La1 Ni1 Pd1 Sb2 (space group P4/nmm), neutral palladium monovacancy, 30-atom host supercell by HSE → electronic density of states near the Fermi level (within about 0.4 eV) 0.344 states/eV per atom
ZrAg3S4 (space group P-43m) by rSCAN → electronic density of states near the Fermi level (within about 0.4 eV) 0.703 states/eV per atom
Au7 Pd3 (space group C2/m), neutral palladium monovacancy (next to 10 Au and 2 Pd), 30-atom host supercell by r²SCAN → electronic density of states near the Fermi level (within about 0.4 eV) 0.342 states/eV per atom
Hf2 Pd9 V1 (space group P4/mmm), neutral palladium-on-hafnium antisite, 24-atom host supercell by HSE → electronic density of states near the Fermi level (within about 0.4 eV) 0.333 states/eV per atom, DOS spin polarization near E_F 10.46 %, total spin magnetic moment of the cell 3.027 Bohr magnetons, largest on-site spin moment 1.863 Bohr magnetons
PtAu4Ag (space group Cmmm), neutral Au-on-Pt antisite, 36-atom cell by GGA-PBEsol → electronic density of states near the Fermi level (within about 0.4 eV) 0.299 states/eV per atom
Co2 Ni1 Pt3 (space group P4/mmm) by OFR2 → electronic density of states near the Fermi level (within about 0.4 eV) 1.149 states/eV per atom, DOS spin polarization near E_F -43.93 %, largest on-site spin moment 1.933 Bohr magnetons
Al1 In1 La1 (space group Pnma) by r2SCAN+SOC → electronic density of states near the Fermi level (within about 0.4 eV) 0.639 states/eV per atom
TaPd (space group P4/nmm), Sb substituting for Ta, 1 in 16 by AM05 → electronic density of states near the Fermi level (within about 0.4 eV) 0.533 states/eV per atom
NaMoCl6 (space group R-3) by GGA-PBEsol → electronic density of states near the Fermi level (within about 0.4 eV) 0.511 states/eV per atom, DOS spin polarization near E_F 75.87 %, largest on-site spin moment 0.835 Bohr magnetons
C1 Nb2 (space group Pbcn), molybdenum-on-niobium substitution, 1 out of 16 by rev-vdW-DF2 → electronic density of states near the Fermi level (within about 0.4 eV) 0.507 states/eV per atom
Al1 Ba1 Sn1 Zn2 (space group I4mm), indium-on-aluminum substitution, 1 out of 5 by vdW-DF3-opt1 → electronic density of states near the Fermi level (within about 0.4 eV) 0.347 states/eV per atom
ZrTa2MoS8 (space group Pmm2), neutral S vacancy (next to 2 Mo and 1 Ta), 24-atom cell by MVS (remark: doubtful: the cells may be in different spin or electronic states, so their differences needn't come from the stated change) → electronic density of states near the Fermi level (within about 0.4 eV) 0.449 states/eV per atom, total spin magnetic moment of the cell 0.049 Bohr magnetons, largest on-site spin moment 0.021 Bohr magnetons
Sc4IrBi2 (space group I4/mcm) by GGA-PBEsol → electronic density of states near the Fermi level (within about 0.4 eV) 0.700 states/eV per atom, Voigt–Reuss–Hill shear modulus 30.20 GPa, isotropic Young's modulus in the Voigt–Reuss–Hill (VRH) scheme 78.15 GPa, elastic constant C11 105.3 GPa, elastic constant C12 56.63 GPa, elastic constant C13 27.29 GPa
As2 Ti6 Zn1 (space group P31m), neutral arsenic monovacancy, 54-atom host supercell by WC → electronic density of states near the Fermi level (within about 0.4 eV) 0.906 states/eV per atom
Sn9 Sr1 Y2 (space group P4/mmm) by rSCAN → electronic density of states near the Fermi level (within about 0.4 eV) 0.452 states/eV per atom
Cr1 Mo2 N6 W2 Zr1 (space group P312) by r²SCAN → electronic density of states near the Fermi level (within about 0.4 eV) 0.481 states/eV per atom
Ir1 Sc4 Zn3 (space group P4/mmm) by MS-B86bl → electronic density of states near the Fermi level (within about 0.4 eV) 0.586 states/eV per atom
lacunar spinel V4AlS8 (space group F-43m), bromine-on-sulfur substitution (4-fold site), 1 out of 16 by GGA-PBEsol → electronic density of states near the Fermi level (within about 0.4 eV) 0.523 states/eV per atom, DOS spin polarization near E_F 9.41 %, total spin magnetic moment of the cell 2.906 Bohr magnetons, largest on-site spin moment 0.672 Bohr magnetons
L12 AuCu3 (space group Pm-3m), In substituting for Cu, 1 in 24 by r2SCAN+rVV10+SOC → electronic density of states near the Fermi level (within about 0.4 eV) 0.296 states/eV per atom
Mg14CuBi (space group P-6m2), Mn substituting for Mg (next to 12 Mg), 1 in 28 by HSE12 → electronic density of states near the Fermi level (within about 0.4 eV) 0.346 states/eV per atom, DOS spin polarization near E_F -3.67 %, total spin magnetic moment of the cell 3.899 Bohr magnetons, largest on-site spin moment 4.685 Bohr magnetons
Ge2 Sb1 Sc4 (space group I-42d), silicon-on-germanium substitution, 1 out of 8 by SCAN → electronic density of states near the Fermi level (within about 0.4 eV) 0.717 states/eV per atom
WVS2Se2 (space group Pm), neutral S interstitial, 24-atom cell by SOGGA → electronic density of states near the Fermi level (within about 0.4 eV) 0.421 states/eV per atom, DOS spin polarization near E_F -3.78 %, total spin magnetic moment of the cell 0.986 Bohr magnetons, largest on-site spin moment 0.269 Bohr magnetons
Ni5 Pt1 Se8 (space group I-4m2), neutral nickel monovacancy (4-fold site), 28-atom host supercell by LDA → electronic density of states near the Fermi level (within about 0.4 eV) 0.590 states/eV per atom
Bi2 Ni1 O8 Pt1 (space group P2/m), zirconium-on-bismuth substitution, 1 out of 4 by LDA → electronic density of states near the Fermi level (within about 0.4 eV) 0.424 states/eV per atom, DOS spin polarization near E_F -6.41 %, total spin magnetic moment of the cell 2.492 Bohr magnetons, largest on-site spin moment 0.919 Bohr magnetons
Mo1 P3 Ta1 W1 (space group Pmm2), neutral phosphorus monovacancy (site 6 of 6), 48-atom host supercell by GGA-PBEsol → electronic density of states near the Fermi level (within about 0.4 eV) 0.429 states/eV per atom
Hf1 Te6 V1 Zr1 (space group R3) by r2SCAN+D3(BJ)-ATM → electronic density of states near the Fermi level (within about 0.4 eV) 0.458 states/eV per atom, DOS spin polarization near E_F 54.34 %, largest on-site spin moment 2.034 Bohr magnetons
Nb3W9S16Cl2Te6 (space group P3), close pair by SG4 → electronic density of states near the Fermi level (within about 0.4 eV) 0.273 states/eV per atom
Al12 Nb2 Ti1 W1 (space group Cmm2), neutral niobium monovacancy (site 1 of 2), 48-atom host supercell by HSEsol → electronic density of states near the Fermi level (within about 0.4 eV) 0.179 states/eV per atom
Ca5 Cd1 Cu2 (space group Fmmm), sodium-on-calcium substitution (9-fold site), 1 out of 20 by r²SCAN → electronic density of states near the Fermi level (within about 0.4 eV) 0.636 states/eV per atom
Hf3Zr5N8 (space group R-3m), F substituting for N (next to 3 Hf and 3 Zr), 1 in 16 by HSE → electronic density of states near the Fermi level (within about 0.4 eV) 0.272 states/eV per atom
Pt1 Sc1 Y1 (space group P31m), titanium-on-yttrium substitution, 1 out of 9 by OFR2 → electronic density of states near the Fermi level (within about 0.4 eV) 0.966 states/eV per atom
La5GaSe4 (space group I4/m) by r²SCAN → electronic density of states near the Fermi level (within about 0.4 eV) 0.437 states/eV per atom